| crystal | system | functional | remark | lower limit of log10 of the uptake rate on oxidised TiN over that on SiO2 (150 °C) | lower limit of log10 of the uptake rate on oxidised TiN over that on SiO2 (250 °C) | upper limit of log10 of the uptake rate on oxidised TiN over that on SiO2 (150 °C) | upper limit of log10 of the uptake rate on oxidised TiN over that on SiO2 (250 °C) |
|---|---|---|---|---|---|---|---|
| TiN(111) with a full O layer on the sites of the next N layer and one third of the O terminated by H, versus amorphous SiO2 (4.1 OH/nm²) | initial uptake of tricarbonyl(trimethylenemethane)ruthenium after the inhibitor (dimethylamino)trimethylsilane (100 Pa; a full layer wherever it stays), precursor partial pressure 10 Pa | transition-state theory on r2SCAN+rVV10 (no better than guessing on published processes) | this method missed its lab check on sticking probabilities; first steps on ideal surfaces, not a film's selectivity; one patch of a glass that a learned potential made; the limits are for a further step that takes 1 s or no time; the reference surface relaxed to a lower form; the slab has a lower form; this approach missed its lab check on selectivity; uptake on SiO2 is rough; uptake on oxidised TiN is rough | 18.7 | 15.3 | 22.3 | 20.2 |